HfZr3O8 (I-42m), (112) surface
functional: band alignment (HSE06, as a correction to r²SCAN)
HSE06 CBO vs. GaAs: 1.55 eV
valence-band discontinuity ΔEv seen by holes from GaAs (HSE06 hybrid functional): 2.96 eV
HSE06 limiting barrier height from GaAs at the most stable surface: 1.55 eV

orthorhombic O3SnZr(001) slab (Pbam), against: GaAs
functional: band alignment (HSE06, as a correction to r²SCAN)
HSE06 CBO vs. GaAs: 2.02 eV
valence-band discontinuity ΔEv seen by holes from GaAs (HSE06 hybrid functional): -0.17 eV
lowest carrier injection barrier from GaAs calculated with the HSE06 hybrid functional: -0.17 eV

SmCrO3 (Pnma), (121) surface
functional: band alignment (HSE06, as a correction to r²SCAN)
remark: 4f levels left out
HSE06 CBO vs. GaAs: 1.76 eV
valence-band discontinuity ΔEv seen by holes from GaAs (HSE06 hybrid functional): 1.30 eV
HSE06 limiting barrier height from GaAs at the most stable surface: 1.30 eV

orthorhombic LuO3Pr(100) slab (Pnma)
functional: band alignment (HSE06, as a correction to r²SCAN)
remark: about 0.3 eV less on a face of like energy; 4f levels left out
HSE06 CBO vs. GaAs: 3.53 eV

trigonal BaNiO6Te(0001) slab (P312)
functional: band alignment (HSE06, as a correction to r²SCAN+U)
remark: a learned potential puts a cut that couldn't be used 0.21 J/m² lower
HSE06 CBO vs. GaAs: 2.27 eV
valence-band discontinuity ΔEv seen by holes from GaAs (HSE06 hybrid functional): -0.47 eV
HSE06 limiting barrier height from GaAs at the most stable surface: -0.47 eV

hexagonal CsS2Tb(10-10) slab (P6_3/mmc), against: GaAs
functional: band alignment (HSE06, as a correction to r²SCAN+rVV10)
remark: 4f levels left out
HSE06 CBO vs. GaAs: 2.25 eV
valence-band discontinuity ΔEv seen by holes from GaAs (HSE06 hybrid functional): -0.63 eV
lowest carrier injection barrier from GaAs calculated with the HSE06 hybrid functional: -0.63 eV

tetragonal ordered Zr0.75Ti0.25O2(001) slab (I-42m)
functional: band alignment (HSE06, as a correction to r²SCAN)
remark: about 0.5 eV more on a face of like energy
HSE06 CBO vs. GaAs: 0.44 eV
HSE06 limiting barrier height from GaAs at the most stable surface: 0.44 eV